amorphous La2Si2O7 network, reaction La-O + CH3OH → La-OCH3 + H-O of one molecule with one La-O bond, one La–O bond (2.36 Å, chosen for a low saddle-point energy), La under attack 6-fold coordinated by O, leaving O shared by 1 Si and 2 La at 101° and 165° to the bond
functional: r²SCAN on r²SCAN+rVV10 geometries
remark: the same calculation in r2SCAN+rVV10 missed its lab check on reaction energies; a learned potential made the glass; other bonds change too; the search is unsure in glasses with a metal
reaction energy (from the free gas and the empty glass, negative if favourable): -0.22 eV